Calculated properties

HSE06 run on Rh₁₀SnGe₅ in Pm, biaxial ε_∥ = -1.5%, (001) plane finished: density of states within about 0.4 eV of the Fermi level = 0.378 states/eV per atom
OFR2 run on Mo₂Pt₂Se₅Te₃ in P3m1 (remark: doubtful: the average over energy may be far from the value at the Fermi level itself, and can even change the other way) finished: density of states within about 0.4 eV of the Fermi level = 0.565 states/eV per atom
HSE06 run on Ni₉ZnP₂ in P4/mmm finished: density of states within about 0.4 eV of the Fermi level = 0.480 states/eV per atom
BEEF-vdW run on BaCu₄Se₃ in Cmcm, biaxial ε_∥ = +3%, (100) plane finished: density of states within about 0.4 eV of the Fermi level = 0.087 states/eV per atom
r2SCAN run on La₂IrO₅ in I4/m, biaxial ε_∥ = +0.8%, (100) plane finished: density of states within about 0.4 eV of the Fermi level = 0.615 states/eV per atom, energy relative to the unstrained cell = 1.341 meV/atom, mean in-plane stress, positive in tension = 1.851 GPa
r2SCAN run on Ta2VRu3 in P63/mmc finished: density of states within about 0.4 eV of the Fermi level = 1.004 states/eV per atom
HISS run on Ni₃Pd₃AgBi in Amm2, moments aligned ferromagnetically finished: density of states within about 0.4 eV of the Fermi level = 0.279 states/eV per atom, spin polarisation near the Fermi level = -0.73 %, largest spin moment on one atom = 0.972 μB
mBEEF run on Ba₂HfBiO₆ in P2₁/c, keeping the Sr₂HfBiO₆ lattice finished: density of states within about 0.4 eV of the Fermi level = 0.186 states/eV per atom
r2SCAN run on Au7In2Ga2 in C2/m, -1.5% biaxial strain in the (001) plane, other dimensions held finished: density of states within about 0.4 eV of the Fermi level = 0.264 states/eV per atom
rev-vdW-DF2 run on ZrSeTe in P1̄ finished: density of states within about 0.4 eV of the Fermi level = 0.232 states/eV per atom
WC run on Nb₁₅V in Cmmm, +4.5% shear deformation between [001] and [100] finished: density of states within about 0.4 eV of the Fermi level = 1.413 states/eV per atom
revTPSS run on W₂Re₂S₅Te₃ in P3m1 finished: density of states within about 0.4 eV of the Fermi level = 0.352 states/eV per atom